Q: What does vdW-DF-C09 give for FeSeS (No. 31) (shear strain of +1.5% between the [010] and [001] directions)?
A: The ΔE vs. the undeformed cell is 1.427 meV atom⁻¹ and the shear stress component is 2.108 GPa.

Task: estimate the Stillinger-Weber (force field) result for wurtzite ZnTe (No. 186) ([11-20] axis strained uniaxially by +1.5%).
Answer: ΔE vs. the undeformed cell 1.143 meV atom⁻¹ and uniaxial stress σ (positive in tension) 0.892 GPa

Q: What does DFT (LDA) give for Zn₃Cd₂In₂S₈ (No. 22) ((001) biaxial strain, ε∥ = -3.6%, ε⊥ = 0)?
A: The ΔE vs. the undeformed cell is 25.09 meV atom⁻¹ and the avg. in-plane stress (+ = tension) is -5.513 GPa.

Q: What does MACE-MPA-0 (machine-learned potential) give for Cs₂KZrOH₅ (No. 107) ([100] axis strained uniaxially by +0.5%)?
A: The ΔE vs. the undeformed cell is 0.047 meV atom⁻¹ and the uniaxial stress σ (positive in tension) is 0.140 GPa.

Task: estimate the DFT (PBEsol) result for In₂BiSbS₆ (No. 31) ((100) biaxial strain, ε∥ = +1.5%, ε⊥ = 0).
Answer: ΔE vs. the undeformed cell 2.348 meV atom⁻¹ and avg. in-plane stress (+ = tension) 1.008 GPa

Task: estimate the DFT (r2SCAN) result for Pb₂CdSn₂S₅ (No. 166) ((0001) in-plane biaxial strain of -0.75%).
Answer: ΔE vs. the undeformed cell 0.801 meV atom⁻¹ and avg. in-plane stress (+ = tension) -0.702 GPa

Task: estimate the Buckingham (force field) result for anatase (TiO₂) ([001] axis strained uniaxially by +1.6%).
Answer: ΔE vs. the undeformed cell 1.474 meV atom⁻¹ and uniaxial stress σ (positive in tension) 2.587 GPa

Task: estimate the DFT (r2SCAN) result for wurtzite-derived Mg₂SbN₃ ([001] axis strained uniaxially by -1.6%).
Answer: ΔE vs. the undeformed cell 1.697 meV atom⁻¹ and uniaxial stress σ (positive in tension) -2.335 GPa

Task: estimate the PET-OMAD-S (machine-learned potential) result for ordered Sc₀.₅In₀.₂₅Al₀.₂₅N (No. 166) ((0001) biaxial strain, ε∥ = +1.5%, ε⊥ = 0).
Answer: ΔE vs. the undeformed cell 7.461 meV atom⁻¹ and avg. in-plane stress (+ = tension) 7.160 GPa

Task: estimate the PET-MAD-S 1.6 (machine-learned potential) result for scheelite-type BaWO4 (I41/a) (-2% biaxial strain in the (001) plane).
Answer: ΔE vs. the undeformed cell 4.677 meV atom⁻¹ and avg. in-plane stress (+ = tension) -2.278 GPa

Task: estimate the DFT (PBEsol) result for Ga₂BP₃ (No. 156) ([0001] axis strained uniaxially by +1.2%).
Answer: ΔE vs. the undeformed cell 1.567 meV atom⁻¹ and uniaxial stress σ (positive in tension) 2.611 GPa

Task: estimate the DFT (r2SCAN) result for AgBiF₄ (No. 141) ((001) in-plane biaxial strain of +2.4%).
Answer: ΔE vs. the undeformed cell 6.293 meV atom⁻¹ and avg. in-plane stress (+ = tension) 2.742 GPa

Q: What does DFT (PBEsol) give for Ga₅Al₂SbAs₆ (No. 160) ([11-20] axis strained uniaxially by +2%)?
A: The ΔE vs. the undeformed cell is 2.717 meV atom⁻¹ and the uniaxial stress σ (positive in tension) is 1.895 GPa.

Q: What does PET-OMat-S (machine-learned potential) give for GaAl2BP4 (R3m) (+2.4% biaxial strain in the (0001) plane, other dimensions held)?
A: The ΔE vs. the undeformed cell is 13.41 meV atom⁻¹ and the avg. in-plane stress (+ = tension) is 4.564 GPa.

Task: estimate the SevenNet-0 (machine-learned potential) result for Ga₄Al₃PAs₆ (No. 160) ([0001] axis strained uniaxially by +3%).
Answer: ΔE vs. the undeformed cell 5.913 meV atom⁻¹ and uniaxial stress σ (positive in tension) 2.747 GPa

Task: estimate the PET-MAD-S 1.6+D3(BJ) (machine-learned potential) result for BeCdSe₂ (No. 115) ((001) in-plane biaxial strain of -0.5%).
Answer: ΔE vs. the undeformed cell 0.271 meV atom⁻¹ and avg. in-plane stress (+ = tension) -0.400 GPa

Q: What does PET-OMAD-S (machine-learned potential) give for wolframite-type MgWO4 (P2/c) (+1.6% biaxial strain in the (001) plane, other dimensions held)?
A: The ΔE vs. the undeformed cell is 5.168 meV atom⁻¹ and the avg. in-plane stress (+ = tension) is 4.500 GPa.

Task: estimate the PET-OMat-S (machine-learned potential) result for HgZnTe2 (P-4m2) (-3% biaxial strain in the (001) plane).
Answer: ΔE vs. the undeformed cell 8.659 meV atom⁻¹ and avg. in-plane stress (+ = tension) -1.435 GPa

Task: estimate the DFT (PBEsol) result for Ba2GaNbO6 (Fm-3m) (-3% biaxial strain in the (111) plane).
Answer: ΔE vs. the undeformed cell 27.19 meV atom⁻¹ and avg. in-plane stress (+ = tension) -11.72 GPa

Task: estimate the DFT (r2SCAN) result for ordered Sn₀.₅Ge₀.₅S₀.₅Te₀.₅ (No. 160) ((0001) in-plane biaxial strain of +2.4%).
Answer: ΔE vs. the undeformed cell 7.521 meV atom⁻¹ and avg. in-plane stress (+ = tension) 1.870 GPa

Q: What does rMS-RPBEl give for Ba2AlNbO6 (Fm-3m) (+2.4% uniaxial strain along [111])?
A: The ΔE vs. the undeformed cell is 6.353 meV atom⁻¹ and the uniaxial stress σ (positive in tension) is 6.751 GPa.

Task: estimate the BEEF-vdW result for ordered Mg₀.₄Cd₀.₂Zn₀.₄O (No. 166) (+1.5% strain along [1-100], no Poisson relaxation).
Answer: ΔE vs. the undeformed cell 1.626 meV atom⁻¹ and uniaxial stress σ (positive in tension) 3.571 GPa

Task: estimate the PBEsol+D3(BJ) result for Ga2AlNP2 (I-4m2) (-1.5% uniaxial strain along [001]).
Answer: ΔE vs. the undeformed cell 1.235 meV atom⁻¹ and uniaxial stress σ (positive in tension) -1.459 GPa

Q: What does PET-OMAD-S (machine-learned potential) give for La₂Zn₂PSbO₂ (No. 99) (+3% strain along [100], no Poisson relaxation)?
A: The ΔE vs. the undeformed cell is 6.305 meV atom⁻¹ and the uniaxial stress σ (positive in tension) is 3.095 GPa.

Task: estimate the BLYP result for B₃N₂P (No. 44) ((100) biaxial strain, ε∥ = +3.6%, ε⊥ = 0).
Answer: ΔE vs. the undeformed cell 40.82 meV atom⁻¹ and avg. in-plane stress (+ = tension) 20.64 GPa

Q: What does PET-OMAD-S (machine-learned potential) give for AuSiAs (R3m) (-1.5% uniaxial strain along [11-20])?
A: The ΔE vs. the undeformed cell is 1.328 meV atom⁻¹ and the uniaxial stress σ (positive in tension) is -1.261 GPa.

Q: What does MACE-MPA-0 (machine-learned potential) give for MgYIr2Ga2 (P-3m1) (+2% biaxial strain in the (0001) plane)?
A: The ΔE vs. the undeformed cell is 9.869 meV atom⁻¹ and the avg. in-plane stress (+ = tension) is 4.361 GPa.

Q: What does optB88-vdW give for ordered NaIn₀.₅Ga₀.₅H₂ (No. 38) ([001] axis strained uniaxially by +0.8%)?
A: The ΔE vs. the undeformed cell is 0.056 meV atom⁻¹ and the uniaxial stress σ (positive in tension) is 0.291 GPa.

Q: What does MACE-MPA-0 (machine-learned potential) give for InB₃Sb₂As₂ (No. 38) ((001) in-plane biaxial strain of -3%)?
A: The ΔE vs. the undeformed cell is 9.790 meV atom⁻¹ and the avg. in-plane stress (+ = tension) is -2.750 GPa.

Q: What does DFT (PBEsol) give for WMoPt4 (P4/mmm) (+1.6% uniaxial strain along [001]) (remark: doubtful)?
A: The ΔE vs. the undeformed cell is 3.784 meV atom⁻¹.

Task: estimate the r2SCAN+D4 result for AgSeO3 (P21/m) (+3% biaxial strain in the (001) plane).
Answer: ΔE vs. the undeformed cell 9.184 meV atom⁻¹ and avg. in-plane stress (+ = tension) 3.792 GPa

Task: estimate the WC result for rhombohedral perovskite LaGaO₃ ((0001) in-plane biaxial strain of +1.2%).
Answer: ΔE vs. the undeformed cell 3.846 meV atom⁻¹ and avg. in-plane stress (+ = tension) 4.253 GPa